Computed values

Crystal  Symmetry  Method  Result
C19H17BrO2  P21  r2SCAN+rVV10  bromine 4p occupation number per atom 5.0; occupied Br 4p band centre relative to the VBM -2.06 eV
tetragonal Ag1 As4 Sn5  I4/mmm  r2SCAN  silver 4d occupation number per atom 9.8; barycentre of the filled part of the Ag 4d band referenced to the Fermi energy -5.09 eV; tin 5s occupation number per atom 1.6; barycentre of the filled part of the Sn 5s band referenced to the Fermi energy -6.73 eV; tin 5p occupation number per atom 2.2; arsenic 4s occupation number per atom 1.7
hexagonal Lu1 Rh1 Sn1  P-62m  r2SCAN  tin 5s occupation number per atom 1.3; barycentre of the filled part of the Sn 5s band referenced to the Fermi energy -7.91 eV; tin 5p occupation number per atom 2.8; barycentre of the filled part of the Sn 5p band referenced to the Fermi energy -2.98 eV
K2Cu5Te5  Cmcm  r2SCAN+rVV10  tellurium 5p occupation number per atom 4.7; barycentre of the filled part of the Te 5p band referenced to the Fermi energy -3.14 eV
hexagonal In1 Ru1 Y1  P-62m  r2SCAN  indium 5p occupation number per atom 2.0; barycentre of the filled part of the In 5p band referenced to the Fermi energy -2.69 eV
monoclinic Ba1 Rb2 S4 Zn2  C2/m  r2SCAN+rVV10  rubidium 4p occupation number per atom 6.0; occupied Rb 4p band centre relative to the VBM -10.53 eV; barium 5p occupation number per atom 6.0; occupied Ba 5p band centre relative to the VBM -11.80 eV; zinc 3d occupation number per atom 10; occupied Zn 3d band centre relative to the VBM -6.20 eV
CsKCd2BiSb  P3m1  r2SCAN+rVV10  antimony 5p occupation number per atom 4.6; barycentre of the filled part of the Sb 5p band referenced to the Fermi energy -1.76 eV
cubic In1 Ru4 Sb12  Im-3  r2SCAN  ruthenium 4d occupation number per atom 7.6; barycentre of the filled part of the Ru 4d band referenced to the Fermi energy -1.70 eV; indium 5s occupation number per atom 1.8; barycentre of the filled part of the In 5s band referenced to the Fermi energy -3.54 eV; indium 5p occupation number per atom 1.2; antimony 5s occupation number per atom 1.7
Ba2Mg4AgGe3  P-4m2  r2SCAN  germanium 4p occupation number per atom 4.3; barycentre of the filled part of the Ge 4p band referenced to the Fermi energy -1.83 eV
rhombohedral Ca1 Pd4 Sc3  R-3m  r2SCAN  scandium 3d occupation number per atom 1.7; barycentre of the filled part of the Sc 3d band referenced to the Fermi energy -2.33 eV; palladium 4d occupation number per atom 9.4; barycentre of the filled part of the Pd 4d band referenced to the Fermi energy -3.49 eV
tetragonal Al1 Ga1 Ta4  P4/mcc  r2SCAN  tantalum 5d occupation number per atom 4.0; barycentre of the filled part of the Ta 5d band referenced to the Fermi energy -2.09 eV; gallium 4s occupation number per atom 1.0; barycentre of the filled part of the Ga 4s band referenced to the Fermi energy -7.67 eV; gallium 4p occupation number per atom 2.5; barycentre of the filled part of the Ga 4p band referenced to the Fermi energy -3.52 eV
rhombohedral As2 Ca1 Hf1  R-3m  r2SCAN  hafnium 5d occupation number per atom 2.7; arsenic 4s occupation number per atom 1.6; barycentre of the filled part of the As 4s band referenced to the Fermi energy -10.71 eV; arsenic 4p occupation number per atom 4.3; barycentre of the filled part of the As 4p band referenced to the Fermi energy -2.62 eV
tetragonal Al6 Au1 Ni1 Y2  P4mm  r2SCAN  yttrium 4d occupation number per atom 2.2; barycentre of the filled part of the Y 4d band referenced to the Fermi energy -2.12 eV; nickel 3d occupation number per atom 8.9; barycentre of the filled part of the Ni 3d band referenced to the Fermi energy -2.04 eV; gold 5d occupation number per atom 9.5; barycentre of the filled part of the Au 5d band referenced to the Fermi energy -5.94 eV
Ba2CuZn3Ge4  P-4m2  r2SCAN  germanium 4s occupation number per atom 1.7; barycentre of the filled part of the Ge 4s band referenced to the Fermi energy -8.23 eV; germanium 4p occupation number per atom 3.7; barycentre of the filled part of the Ge 4p band referenced to the Fermi energy -2.48 eV
rhombohedral LaCrO3  -  r2SCAN+U  lanthanum 5d occupation number per atom 1.1; occupied La 5d band centre relative to the VBM -3.59 eV; lanthanum 4f occupation number per atom 0.2; occupied La 4f band centre relative to the VBM -2.65 eV; chromium 3d occupation number per atom 4.1; occupied Cr 3d band centre relative to the VBM -2.33 eV
orthorhombic Co1 Hf1 P1  Pnma  r2SCAN  hafnium 5d occupation number per atom 3.3; barycentre of the filled part of the Hf 5d band referenced to the Fermi energy -3.43 eV; cobalt 3d occupation number per atom 8.0; barycentre of the filled part of the Co 3d band referenced to the Fermi energy -2.08 eV; phosphorus 3p occupation number per atom 3.7; barycentre of the filled part of the P 3p band referenced to the Fermi energy -5.35 eV
orthorhombic Co1 Fe2 Ni5  Pbam  r2SCAN  iron 3d occupation number per atom 6.6; barycentre of the filled part of the Fe 3d band referenced to the Fermi energy -3.56 eV; cobalt 3d occupation number per atom 7.8; barycentre of the filled part of the Co 3d band referenced to the Fermi energy -2.51 eV; nickel 3d occupation number per atom 8.8; barycentre of the filled part of the Ni 3d band referenced to the Fermi energy -2.41 eV
cubic Am1 Cr1 Eu1 O6 Sn1  F-43m  r2SCAN+U  tin 5p occupation number per atom 0.8; barycentre of the filled part of the Sn 5p band referenced to the Fermi energy -6.17 eV; oxygen 2p occupation number per atom 5.0; barycentre of the filled part of the O 2p band referenced to the Fermi energy -4.16 eV
tetragonal Al1 Ni4 Zr5  P4/m  r2SCAN  zirconium 4d occupation number per atom 3.1; barycentre of the filled part of the Zr 4d band referenced to the Fermi energy -2.15 eV; nickel 3d occupation number per atom 8.8; barycentre of the filled part of the Ni 3d band referenced to the Fermi energy -2.36 eV; aluminum 3p occupation number per atom 2.4; barycentre of the filled part of the Al 3p band referenced to the Fermi energy -2.70 eV
triclinic O7 Si2 Sn2  P-1  r2SCAN  oxygen 2p occupation number per atom 5.1; occupied O 2p band centre relative to the VBM -4.16 eV
CuZn2GeSe4  I-42m  r2SCAN  copper 3d occupation number per atom 9.8; barycentre of the filled part of the Cu 3d band referenced to the Fermi energy -2.41 eV; zinc 3d occupation number per atom 10; barycentre of the filled part of the Zn 3d band referenced to the Fermi energy -7.79 eV; germanium 4s occupation number per atom 1.7; barycentre of the filled part of the Ge 4s band referenced to the Fermi energy -8.33 eV
monoclinic Cu1 S5 Y6  C2/m  r2SCAN  yttrium 4d occupation number per atom 2.2; copper 3d occupation number per atom 9.6; barycentre of the filled part of the Cu 3d band referenced to the Fermi energy -3.48 eV; sulfur 3p occupation number per atom 4.7; barycentre of the filled part of the S 3p band referenced to the Fermi energy -5.22 eV
triclinic As1 Br1 F6 Hg1  P1  r2SCAN+rVV10  mercury 5d occupation number per atom 9.9; occupied Hg 5d band centre relative to the VBM -4.92 eV; arsenic 4s occupation number per atom 0.6; occupied As 4s band centre relative to the VBM -10.05 eV; arsenic 4p occupation number per atom 0.9; occupied As 4p band centre relative to the VBM -6.31 eV
monoclinic C18H12N2O2Pt  P2_1/c  r2SCAN+rVV10  nitrogen 2p occupation number per atom 3.2; occupied N 2p band centre relative to the VBM -6.28 eV; hydrogen 1s occupation number per atom 0.6; occupied H 1s band centre relative to the VBM -6.70 eV; platinum 5d occupation number per atom 8.3; occupied Pt 5d band centre relative to the VBM -2.38 eV
monoclinic Ge1 Rb2 S2 Te1  C2/m  r2SCAN+rVV10  rubidium 4p occupation number per atom 6.0; occupied Rb 4p band centre relative to the VBM -10.69 eV; germanium 4s occupation number per atom 1.2; occupied Ge 4s band centre relative to the VBM -9.69 eV; germanium 4p occupation number per atom 2.3; tellurium 5s occupation number per atom 1.8
tetragonal In1 Mo1 Rh6  P4/mmm  r2SCAN  indium 5p occupation number per atom 2.1; barycentre of the filled part of the In 5p band referenced to the Fermi energy -3.72 eV
tetragonal Ag4 Al1 Zn3  I4/mmm  r2SCAN  silver 4d occupation number per atom 9.8; barycentre of the filled part of the Ag 4d band referenced to the Fermi energy -5.63 eV; zinc 3d occupation number per atom 10; barycentre of the filled part of the Zn 3d band referenced to the Fermi energy -7.94 eV; aluminum 3p occupation number per atom 3.0; barycentre of the filled part of the Al 3p band referenced to the Fermi energy -3.70 eV
MoNi5Pt6  Immm  r2SCAN  molybdenum 4d occupation number per atom 5.1; barycentre of the filled part of the Mo 4d band referenced to the Fermi energy -3.70 eV; nickel 3d occupation number per atom 8.8; barycentre of the filled part of the Ni 3d band referenced to the Fermi energy -1.93 eV; platinum 5d occupation number per atom 8.9; barycentre of the filled part of the Pt 5d band referenced to the Fermi energy -3.98 eV
monoclinic Al2 Ba3 Cu2 F16  P2_1  r2SCAN+U  barium 5p occupation number per atom 5.9; occupied Ba 5p band centre relative to the VBM -9.48 eV; copper 3d occupation number per atom 9.1; occupied Cu 3d band centre relative to the VBM -2.49 eV; aluminum 3p occupation number per atom 0.5; occupied Al 3p band centre relative to the VBM -4.24 eV
orthorhombic Au3 Ga1 Y2  Pmm2  r2SCAN  gallium 4p occupation number per atom 2.6; barycentre of the filled part of the Ga 4p band referenced to the Fermi energy -2.64 eV
rhombohedral Al2 Zn17  R-3m  r2SCAN  zinc 3d occupation number per atom 10; barycentre of the filled part of the Zn 3d band referenced to the Fermi energy -7.99 eV; aluminum 3p occupation number per atom 3.1; barycentre of the filled part of the Al 3p band referenced to the Fermi energy -3.97 eV
monoclinic Ag1 Mn1 O8 Se2  C2/m  r2SCAN  oxygen 2p occupation number per atom 4.9; occupied O 2p band centre relative to the VBM -4.00 eV